DFT results

scalar-relativistic r2SCAN gives an isolated neutral Sc–Os atom pair (lowest electronic state found) an energy of the next electron configuration found above the lowest at 1.8 Å separation of 0.28 eV.